We ran r2SCAN+rVV10 on the reaction Mg-O + HCl → Mg-Cl + H-O of one molecule with one Mg-O bond in amorphous MgSiO3 (at one 1.88 Å bond picked for a low product, with the attacked Mg bonded to 4 O, and the leaving O to 1 Si and 2 Mg at angles of 118° and 119° to the bond, before the molecule comes) (remark: a learned potential made the glass) and found that its Bader charge on Mg at the site of attack is 1.68 e and its Bader effective charge of the departing O atom is -1.63 e.
When the gas-phase conversion of Ti(CH3)Cl3 to Ti(HCOO)Cl3 via protonolysis by HCOOH with release of CH4 is calculated with ωB97M-V//ωB97X-D3(BJ) (remark: this method missed its lab check on activation energies), the activation enthalpy ΔH‡ at 298 K for the singlet pathway from isolated reactants is 32.4 kJ mol⁻¹.
When Sc_Al in corundum (Al2O3) (charge +1, spin 1/2, about C1 symmetry, nucleus: Al with 5 O at 1.78 to 1.97 Å, 2.4 Å from the atom with the most spin) is calculated with DD-PBE0 on HSE06 geometries, the ²⁷Al quadrupolar coupling constant is 6.37 MHz and the Voronoi atomic spin population ρ is 0.001 electrons.
When the reaction NiCp(NO)* → Ni(cyclo[CCHCHCHCH])(NO)* + H* on Al-terminated NiAl(100) is calculated with harmonic transition-state theory on rev-vdW-DF2 (remark: this method missed its lab check on barriers; an adsorbate's ring lies on the surface, and has nearly left its metal; it probably has a faster way to split), the base-10 logarithm of the forward reaction rate constant in s⁻¹ at 200 °C is 1.9, the base-10 logarithm of the forward reaction rate constant in s⁻¹ at 300 °C is 4.0, the base-10 logarithm of the forward reaction rate constant in s⁻¹ at 400 °C is 5.4 and the log10 kb (s⁻¹ per site, unit coverages) at 300 °C is 0.1.
When the removal of one surface atom as LaF3(g) on clean hexagonal La2O3(0001) surface after substitution of 5.8 O nm⁻² by 2 F each (1.20 nm^2 surface supercell) is calculated with HSE06//r2SCAN+rVV10 (remark: not checked against measurements; a rebuilt layer, which a real surface needn't reach; an upper bound; the slab may be too thin), the E_removal (easiest site found, any ligands from the surface) is 6.35 eV.
We ran optB88-vdW on rev-vdW-DF2 geometries on an ordered monolayer of the phosphonic acid C11H26NO3P (R-PO(OH)2 → RPO3H* + ½ H2, R = 11-aminoundecyl) on bare Ni(111) (3.21 molecules per nm², 1 per cell) (remark: not checked against measurements; uncertain by about 0.2 μB) and found that its coating-induced spin moment change of the ferromagnetic slab is 0.3 μB per molecule.
We ran PBE0-D3(BJ)/SMD//B3LYP-D4 on the aqueous cleavage of the Ge-O bond of Ge(GeH3)3-OH (a cluster model of germanium) by acid hydrolysis with H3O⁺ (with 3 extra explicit water molecules and 1 M etchant, via an associative route) (remark: this method missed its lab check; the vibrations don't confirm a saddle) and found that its ΔG‡ at 25 °C (maximum rise in G from the reactants or any prior minimum) is 31.9 kJ mol⁻¹ and its log10 of the per-bond transition state theory rate in s⁻¹ at 25 °C in 1 M etchant is 7.2.
When the elementary step CHNH* → HCN* + H* on the Al/Cu-terminated θ-CuAl2(101) surface is calculated with harmonic transition-state theory on optB88-vdW//rev-vdW-DF2 (remark: the same calculation in rev-vdW-DF2 missed its lab check on barriers), the base-10 logarithm of the forward reaction rate constant in s⁻¹ at 200 °C is 1.1, the base-10 logarithm of the forward reaction rate constant in s⁻¹ at 300 °C is 3.2, the base-10 logarithm of the forward reaction rate constant in s⁻¹ at 400 °C is 4.7 and the log10 kb (s⁻¹ per site, unit coverages) at 300 °C is 2.3.
We ran r2SCAN on HSE06 geometries on Ga on Zr's site next to Sc on Zr's site in monoclinic ZrO2 (space group P21/c) (charge -1, spin 1/2, about C1 symmetry, nucleus: Zr with 7 O at 2.05 to 2.29 Å, 4.75 Å from the atom with the most spin) (remark: this charge is never the stable one; the isotropic part lacks core polarization; in a test radical the isotropic part was over 25% off the all-electron value) and found that its anisotropic component (A∥ − A_iso)/2 of the ⁹¹Zr hyperfine tensor is -0.74 MHz.
We ran transition-state theory with Eckart tunneling on ωB97M-V//ωB97X-D3(BJ) on the oxidative addition reaction Mo(CH2CHCHCH2)2 + NH3 → MoH(CH2CHCHCH2)2(NH2) in the gas phase (remark: this method missed its lab check on rates; needs a change of spin, so may be far slower; another path, which needs no crossing of spins, may set the rate; may be far slower at low pressure) and found that its log10 of the per-collision reaction probability for the singlet pathway at 100 °C in the high-pressure limit is -8.7, its log10 of the per-collision reaction probability for the singlet pathway at 200 °C in the high-pressure limit is -8.2, its log10 of the per-collision reaction probability for the singlet pathway at 300 °C in the high-pressure limit is -7.8 and its log10 of the per-collision reaction probability for the singlet pathway at 400 °C in the high-pressure limit is -7.5.
We ran r²SCAN on ZrN (space group Fm-3m, No. 225) (stretched along [221], otherwise unconstrained) and found that its true tensile stress at 30% strain is 49.5 GPa, its true tensile stress at 32.5% strain is 49.3 GPa, its true tensile stress at 35% strain is 48.9 GPa and its true tensile stress at 37.5% strain is 48.2 GPa.
We ran harmonic transition-state theory on RPBE//rev-vdW-DF2 on the reaction Co(iPr-amd)2* → Co(iPr-amd)* + iPr-amd* on Co/Si-terminated CoSi(100) precovered with 1.9 N(CH3)2 per nm² (1.56 nm² cell, iPr-amd: N,N'-diisopropylacetamidinate) (remark: the barrier may be far too high, as the path may not begin at the reactant's lowest pose; the surface itself rearranges; the layer rearranges into a higher form than its reference, and a lower one may exist; only an estimate, as no saddle converged; may be too fast, as any rise to the separated fragments isn't counted; may be bound too weakly, as this method favours another spin) and found that its log10(sr) at 300 °C, with sr the reactive sticking coefficient without blocking by the layer is -54.2.